Simulation summary

* In2GaAlN4 (space group Pm), -1% uniaxial strain along [001]: PET-MAD-S 1.6 (machine-learned potential) energy relative to the unstrained cell 0.834 meV/atom, uniaxial stress, positive in tension -2.076 GPa
* In3GaTe2Se2 (space group C2), -2.4% uniaxial strain along [001]: DFT (PBEsol) energy relative to the unstrained cell 2.956 meV/atom, uniaxial stress, positive in tension -1.394 GPa
* rutile-type ZrO₂, +1% biaxial strain in the (001) plane: rigid-ion Morse (force field) energy relative to the unstrained cell 3.502 meV/atom, mean in-plane stress, positive in tension 4.340 GPa
* Si-XII, +2% biaxial strain in the (0001) plane, other dimensions held: DFT (PBEsol) energy relative to the unstrained cell 9.866 meV/atom, mean in-plane stress, positive in tension 4.149 GPa
* InHg (space group #166), -1.5% biaxial strain in the (0001) plane: PET-OMAD-S (machine-learned potential) energy relative to the unstrained cell 1.545 meV/atom, mean in-plane stress, positive in tension -0.722 GPa
* ZrTiO4 (space group Cmmm), +0.8% biaxial strain in the (100) plane: DFT (LDA) energy relative to the unstrained cell 2.470 meV/atom, mean in-plane stress, positive in tension 4.295 GPa
* spinel MgRh2O4 (space group Fd-3m), -1% uniaxial strain along [001]: PET-OMat-S (machine-learned potential) energy relative to the unstrained cell 0.459 meV/atom, uniaxial stress, positive in tension -1.229 GPa
* NiPtGeSi (space group #6), +1.2% biaxial strain in the (001) plane: PET-MAD-S 1.6 (machine-learned potential) energy relative to the unstrained cell 2.869 meV/atom, mean in-plane stress, positive in tension 2.634 GPa
* PtSnTe₄, isolated sheet, +1.2% biaxial strain in its plane: DFT (PBEsol) energy relative to the unstrained cell 2.672 meV/atom, mean in-plane stress, positive in tension 0.758 N/m
* MgGeN₂ (space group #166), -1% biaxial strain in the (0001) plane: DFT (PBEsol) energy relative to the unstrained cell 3.382 meV/atom, mean in-plane stress, positive in tension -5.815 GPa
* chalcopyrite MgSiN₂ (space group #122), +2% uniaxial strain along [110]: PET-OMAD-S+D3(BJ) (machine-learned potential) energy relative to the unstrained cell 2.107 meV/atom, uniaxial stress, positive in tension 3.177 GPa
* NiCuAl (space group P3m1), +3.6% biaxial strain in the (10-10) plane: PET-OMAD-S (machine-learned potential) energy relative to the unstrained cell 21.57 meV/atom, mean in-plane stress, positive in tension 7.437 GPa
* ordered Mg₀.₂₅Zn₀.₇₅O (space group #25), +1.6% uniaxial strain along [100]: DFT (PBEsol) energy relative to the unstrained cell 0.945 meV/atom, uniaxial stress, positive in tension 1.414 GPa
* BiSbSeTe₂, isolated sheet, +3% biaxial strain in its plane: PET-OMAD-S (machine-learned potential) energy relative to the unstrained cell 10.99 meV/atom, mean in-plane stress, positive in tension 1.809 N/m
* ZnMg₃Si₂O₈ (space group #166), +0.8% biaxial strain in the (0001) plane: DFT (PBE) energy relative to the unstrained cell 1.280 meV/atom, mean in-plane stress, positive in tension 2.914 GPa
* TaAlO₄ (space group #12), +1.5% uniaxial strain along [010]: DFT (PBE) energy relative to the unstrained cell 2.185 meV/atom, uniaxial stress, positive in tension 4.052 GPa
* Ni₉PtFe₂ (space group #65), -1.6% uniaxial strain along [100]: PET-OMat-S (machine-learned potential) energy relative to the unstrained cell 2.382 meV/atom, uniaxial stress, positive in tension -4.309 GPa
* ZrTi₃CrN₅ (space group #107), -0.8% biaxial strain in the (001) plane: PET-OMat-S (machine-learned potential) energy relative to the unstrained cell 2.273 meV/atom, mean in-plane stress, positive in tension -4.574 GPa
* ordered Cd₀.₅Zn₀.₅Se (space group #186), +1.5% biaxial strain in the (0001) plane: Stillinger-Weber (force field) energy relative to the unstrained cell 4.510 meV/atom, mean in-plane stress, positive in tension 1.892 GPa
* NbPSe (space group Immm), +3% uniaxial strain along [010]: PET-MAD-S 1.6 (machine-learned potential) energy relative to the unstrained cell 5.330 meV/atom, uniaxial stress, positive in tension 2.569 GPa
* monoclinic Ga₂O₃, -1.5% biaxial strain in the (010) plane: GFN1-xTB (tight binding) energy relative to the unstrained cell 3.922 meV/atom, mean in-plane stress, positive in tension -3.838 GPa
* ordered Sn₀.₅Ge₀.₅O₂ (space group #65), +3.6% shear strain between [001] and [010]: DFT (PBE) energy relative to the unstrained cell 3.157 meV/atom, shear stress 2.485 GPa
* Ni₃Co (space group #65), -2% biaxial strain in the (001) plane: MACE-MPA-0 (machine-learned potential) energy relative to the unstrained cell 12.13 meV/atom, mean in-plane stress, positive in tension -9.070 GPa
* PbGe₃Se₄ (space group #6), -1.5% biaxial strain in the (001) plane: DFT (LDA) energy relative to the unstrained cell 3.153 meV/atom, mean in-plane stress, positive in tension -1.461 GPa